DFT results

Compound, Space group, Case, Functional, Remark, Result
sodium thioarsenite, "P213, #198", "arsenic antisite on the sulfur site (As_S), under the most favorable growth conditions for the defect", r2SCAN with HSE06 band edges, -, formation energy E_f of the defect with charge +3 for a Fermi level at the top of the valence band -0.28 eV; formation energy E_f of the defect with charge +2 for a Fermi level at the top of the valence band -0.23 eV; formation energy E_f of the defect with charge +1 for a Fermi level at the top of the valence band 0.23 eV; formation energy E_f of the defect with charge 0 for a Fermi level at the top of the valence band 1.54 eV; formation energy E_f of the defect with charge -1 for a Fermi level at the top of the valence band 3.14 eV
Cu2MgSiSe4, Pmn21, "N on Se's site, site 2a at 0 0.7 0.34", r2SCAN with HSE06 band edges, further charges may be stable, unpaired electron count at charge 0 1; unpaired electron count at charge -1 0.00
Sm2Ti2O5S2, "I4/mmm, #139", "zirconium-for-samarium substitution (Zr_Sm), under the most favorable growth conditions for the defect", r2SCAN with HSE06 band edges, -, formation energy E_f of the defect with charge +1 for a Fermi level at the top of the valence band -1.33 eV; formation energy E_f of the defect with charge 0 for a Fermi level at the top of the valence band 0.63 eV
Ge3As2Se6, R-3m, "(01-18) surface, ending in Se over As", r2SCAN+rVV10, -, surface energy γ 0.33 J/m2
Hg2CdZnS4 (mercury cadmium zinc sulfide), "I-42m, #121", "(110) surface plane, top layer S, then 2 Hg, from the bulk band edges", DFT-r2SCAN, -, IP 6.15 eV
beta-zinc pyrophosphate(110) surface, -, "top layer 2 O, then Zn, from the bulk band edges", DFT-r2SCAN, -, IP 7.68 eV
WSe2, P63/mmc, "He migration by the interstitial mechanism, bulk 2H, charge 0", DFT-HSE06, -, 2D migration barrier in the (0 0 1) plane 0.83 eV
LiZn(CO3)(OH), Pmn21, "Cl on O's site, site 2a at 0 0.53 0.94", r2SCAN with HSE06 band edges, -, (+1/-1) charge transition level above the VBM 4.30 eV; (+1/-1) charge transition level below the CBM 1.63 eV
Ca2Hf7O16 (calcium hafnium oxide), "R-3, #148", "(01-12) surface plane, top layer O, then O, O, Hf and Ca, from the bulk band edges", DFT-HSE06, -, IP 7.91 eV
Au2SnF8 (gold tin fluoride), "P-1, #2", "(1-11) surface plane, top layer F, then F and AuF, from the bulk band edges", DFT-HSE06, -, electron affinity χ 6.76 eV
ordered inverse spinel magnesium orthotitanate(100) surface, -, "top layer 2 O, then 2 Ti and, on the other side, top layer Mg3TiO4, then 2 O and 2 Mg", DFT-r2SCAN, -, mean E_surf 1.81 J/m2; filled surface-state position with respect to the VB maximum 1.22 eV; isotropic part of the mean tensile surface stress -1.2 N/m
Bi2MgO4, C2/m, "(31-2) surface, ending in Bi over O, from the bulk band edges", DFT-HSE06, -, IP 5.87 eV
Nb3SBr7, "P3m1, #156", "tellurium-for-bromine substitution (Te_Br), Wyckoff 3d, x = 0.83, y = 0.17, z = 0.73, most favourable chemical potentials for this defect", r2SCAN+rVV10 with HSE06 band edges, -, formation energy ΔEf with the Fermi level at the center of the bandgap 0.64 eV
K2SrTa2O7, I4/mmm, "(001) surface, ending in K over O", DFT-r2SCAN, -, "surface relaxation Δz of the outer K atoms (relative to the slab center, outward positive) -0.01 angstrom"
Sc3Ga5O12, Ia-3d, "N on O's site, in the growth that favours it most", r2SCAN with HSE06 band edges, further charges may be stable, formation energy ΔEf with the Fermi level at the center of the bandgap 2.21 eV
SrMgSbF, "P4/nmm, #129", antimony antisite on the fluorine site (Sb_F), DFT-HSE06, further charges may be stable, (+2/0) charge transition level above the VBM 0.66 eV; (+2/0) charge transition level below the CBM 1.03 eV; acceptor ionization energy (0/-1) 1.56 eV; (0/-1) charge transition level below the CBM 0.12 eV